Simulation summary

ScAuZn intermetallic in P-62m by r2SCAN+D3(BJ)+SOC => calculated band gap 0.00 eV
CoIn2 intermetallic in I4/mcm, (1 0 1) surface plane, film 6.3 angstroms in thickness by hybrid DFT (HSE06) => calculated band gap 0.00 eV
Ag2TeSO6 in Cm by PBEsol+D3 => calculated band gap 0.00 eV
VMo3 intermetallic in Immm, (0 1 0) surface plane, film 10.9 angstroms in thickness by hybrid DFT (HSE06) => calculated band gap 0.00 eV
Ca2ScO3 (calcium scandium oxide) in Immm, (0 0 1) surface plane, film 14.8 angstroms in thickness by hybrid DFT (HSE06) => calculated band gap 0.00 eV
Sc4FeCo3 intermetallic in I4/mmm by hybrid DFT (HSE06) => calculated band gap 0.00 eV
TaNiPdAu intermetallic in F222 by hybrid DFT (HSE06) => calculated band gap 0.00 eV
Ca4PdIn intermetallic in C2/c, (0 1 0) surface plane, film 13.8 angstroms in thickness by DFT (r2SCAN) => calculated band gap 0.00 eV
PtPd3Te8 (platinum palladium telluride) in C2/m by HSE06+D3(BJ) => calculated band gap 0.00 eV
Ca2SnSb2 (calcium tin antimonide) in C2/m by hybrid DFT (HSE06) => calculated band gap 0.00 eV
SrSn2Ge2 (strontium tin germanide) in P-3m1 by HSE12s+SOC => calculated band gap 0.00 eV
HfMg2GeO6 in R3 by WC => calculated band gap 4.04 eV
RuNbO4 in I41md, (110) surface, 4.8 Å film by hybrid DFT (HSE06) => calculated band gap 2.05 eV
Ta3Te4 (tantalum telluride) in P6_3/m, (0001) surface plane, film 3.6 angstroms in thickness by hybrid DFT (HSE06) => calculated band gap 0.00 eV
Co2Cu2Ni in C2/m by DFT (r2SCAN) => calculated band gap 0.00 eV
TiW8 intermetallic in I4/mmm, (1 1 0) surface plane, film 6.7 angstroms in thickness by DFT (PBEsol) => calculated band gap 0.00 eV